Computed values

r2SCAN predicts that BaPbTi2O6 in P4/mmm has a volume per atom of 12 Å³ per atom. PBEsol predicts that MgS in #186 (-2.25% (11-20) biaxial strain) has a static εr of 7. In the lab, unstrained MgS (rock salt, Fm-3m) shows a static permittivity of 11. SevenNet-0 (machine-learned potential) gives SnZr2GeO8 in #25 a volume per atom of 11 Å³ per atom. PBE+D3(BJ) gives GeSSe in #156 (uniaxially strained by +0.5% along [1-100]) a frequency of the lowest Γ-point optical mode (negative values denote imaginary frequencies) of 147.5 1/cm.